Computed values

According to SCAN+rVV10, VFe2S4 [Pm, No. 6] (remark: doubtful: it includes the strain energy of another functional's geometry) has an energy of mixing from V3S4 and Fe3S4 in the P63/m structure of 29.19 meV/atom.